Simulation summary

GGA-PBEsol gives AlLa [Pm-3m] an elastic tensor component C44 of 53.81 GPa, a polycrystalline Poisson's ratio ν (Hill average) of 0.252, a longitudinal wave velocity of the polycrystalline aggregate of 4.341 km s⁻¹, a polycrystalline transverse sound velocity of 2.498 km s⁻¹ and a θ_D from the mean sound velocity of 277.3 K.
MACE-MPA-0 (machine-learned potential) predicts that orthorhombic Ca₂ScO₃ [Immm] (remark: without LO-TO splitting) has an ω_max(Γ) of 335 cm^-1.